Computed values

Crystal & Space group & System & Theory & Remark & Result \\
\hline
double perovskite MoCaSr$_{2}$O$_{6}$ & - & interstitial H atom & r²SCAN with HSE06 band edges & further charges may be stable & luminescence band width at 300 K for capture of a hole by the defect with charge 0 0.65 eV \\
beta-GaSe & P63/mmc & Br on Se's site & r²SCAN+rVV10 with HSE06 band edges & - & luminescence band width at 300 K for capture of a hole by the defect with charge 0 0.45 eV \\
molybdenite (molybdenum disulfide) & P6$_{3}$/mmc & Rh substituting for Mo & HSE & - & emission bandwidth at 300 K for electron capture by a center of charge 0 0.20 eV \\
CuPt-ordered Ga$_{2}$AsP & - & Cr substituting for Ga, 3a site at (0, 0, 0) & r²SCAN with HSE06 band edges & - & luminescence band width at 300 K for capture of a hole by the defect with charge -1 0.20 eV \\